First-principles data

LDA run on HfO2:(Al,Ta) in the polar Pca2₁ phase, on 6.25% and 6.25% of cation sites respectively, zero stress, single Hf28Al2Ta2O64 SQS cell, homogeneous polarization switching with polar and spacer layers interchanged (remark: not checked against measurements) finished: ferroelectric switching energy barrier = 90.6 meV per formula unit, ΔE between final and initial polarization states, E_final − E_initial, with dopants kept on their original sites = 9.0 meV per formula unit, ½ΔP on switching, c-axis component = 53.0 μC/cm2
r²SCAN+rVV10 run on HfO2 (Pca2₁) doped with Ti at 6.25% of the cation sublattice, film orientation (111), biaxial strain -1%, one Hf30Ti2O64 SQS, switching path: uniform, polar ↔ spacer layer swap (remark: not checked against measurements) finished: ferroelectric switching energy barrier = 78.1 meV per formula unit, ΔE between final and initial polarization states, E_final − E_initial, with dopants kept on their original sites = 0.0 meV per formula unit, ½ΔP on switching, c-axis component = 56.8 μC/cm2, spontaneous polarization along the film normal = 33.5 μC/cm2
r2SCAN run on Hf0.5Zr0.5O2:(Y,Ta) in the polar Pca2₁ phase, on 12.5% and 12.5% of cation sites respectively, stress-free, one Hf12Zr12Y4Ta4O64 SQS, most favourable unconstrained ferroelectric reversal path identified in a cell of 32 f.u. (remark: not checked against measurements) finished: ferroelectric switching energy barrier = 24.3 meV per formula unit
r2SCAN run on polar orthorhombic ZrO2 (space group 29) with cation-site Mg at 3.12% and compensating O vacancies on 1.56% of the O sublattice, uniform cation-plane-crossing switching path through Pbcm (oxygen crosses), (001) film, ε_biax = +2%, one quasirandom Zr31MgO63 cell (remark: not checked against measurements) finished: ferroelectric switching energy barrier = 151.9 meV per formula unit, ΔE between final and initial polarization states, E_final − E_initial, with dopants kept on their original sites = 0.0 meV per formula unit, ½ΔP on switching, c-axis component = 71.3 μC/cm2
r²SCAN+rVV10 run on aluminum- and yttrium-doped Pca2_1 Hf0.5Zr0.5O2 with the two dopants on 6.25% and 6.25% of the cation sites respectively and 3.12% of the O sites vacant for charge compensation, fully relaxed, one Hf14Zr14Al2Y2O62 SQS, uniform shift-across (SA) switching path through Pbcm, O passing through the cation planes (remark: not checked against measurements) finished: ferroelectric switching energy barrier = 147.4 meV per formula unit, ΔE between final and initial polarization states, E_final − E_initial, with dopants kept on their original sites = 7.6 meV per formula unit, ½ΔP on switching, c-axis component = 77.6 μC/cm2
HSE06 on r²SCAN+rVV10 geometries run on lanthanum-doped wurtzite AlN (8.33% of cation sites) with dopants only in alternate basal planes, no applied stress, Al44La4N48 supercell, polarization reversed uniformly by way of the layered hexagonal phase (remark: not checked against measurements) finished: ferroelectric switching energy barrier = 318.3 meV per formula unit
LDA run on ZrO2 with niobium on 12.5% of its cation sites and charge-compensating vacancies on 3.12% of its cation sites, in the polar orthorhombic Pca2_1 phase, zero stress, single Zr27Nb4O64 SQS cell, homogeneous polarization switching with polar and spacer layers interchanged (remark: not checked against measurements) finished: ferroelectric switching energy barrier = 45.5 meV per formula unit, ΔE between final and initial polarization states, E_final − E_initial, with dopants kept on their original sites = 7.3 meV per formula unit, ½ΔP on switching, c-axis component = 59.8 μC/cm2
HSE06 on r²SCAN+rVV10 geometries run on polar Pca21 ZrO2 containing 6.25 La atoms per 100 cation sites and 1.56 compensating vacancies per 100 O sites (dopants successively filling adjacent cation sheets normal to [001]), stress-free conditions, Zr30La2O63 computational cell, 32 formula units reversing polarization by the lowest-barrier unconstrained path located (remark: not checked against measurements) finished: ferroelectric switching energy barrier = 12.5 meV per formula unit
PBEsol run on ZrO2 (Pca2₁) doped with Ce at 6.25% of the cation sublattice, (111) film, -2% biaxial strain, Zr30Ce2O64 SQS cell, homogeneous polarization switching via the tetragonal phase (remark: not checked against measurements) finished: ferroelectric switching energy barrier = 29.8 meV per formula unit, ΔE between final and initial polarization states, E_final − E_initial, with dopants kept on their original sites = 7.3 meV per formula unit, ½ΔP on switching, c-axis component = 55.1 μC/cm2
r²SCAN+rVV10 run on Gd-doped wurtzite Al0.75Sc0.25N with Gd on 8.33% of cation sites, zero pressure, single Al32Sc12Gd4N48 SQS realization, uniform (no nucleation or domain walls) switching through the layered hexagonal structure (remark: not checked against measurements) finished: ferroelectric switching energy barrier = 141.3 meV per formula unit, ΔE between final and initial polarization states, E_final − E_initial, with dopants kept on their original sites = 15.9 meV per formula unit
PBEsol run on wurtzite AlN with Gd on 33.3% of the cation sites, (0001) film at -2% biaxial strain, one quasi-random Al32Gd16N48 cell, lowest unconstrained path found for polarization reversal in 48 formula units (remark: not checked against measurements) finished: ferroelectric switching energy barrier = 24.6 meV per formula unit
HSE06 on r²SCAN+rVV10 geometries run on aluminum- and silicon-doped Pca2_1 Hf0.5Zr0.5O2 with the two dopants on 6.25% and 3.12% of the cation sites respectively and 1.56% of the O sites vacant for charge compensation, stress-free, one Zr15Hf14Al2SiO63 SQS, most favourable unconstrained ferroelectric reversal path identified in a cell of 32 f.u. (remark: not checked against measurements; the polar phase is strongly distorted) finished: ferroelectric switching energy barrier = 16.5 meV per formula unit